At the HSE06 level, F-decorated O vacancy near the interface of amorphous Al2O3 on amorphous InGaZnO4 (1.5 angstroms inside the InGaZnO4 (amorphous) from interface 1) (remark: one site in one model; a nearby site is lower; a lower state of another sort isn't counted; a lower structure may be missing; not checked against measurements) shows a binding energy (positive if bound) relative to interstitial F 6.3 Å into the amorphous InGaZnO4, Fermi level at the VBM of amorphous InGaZnO4 of 2.09 eV.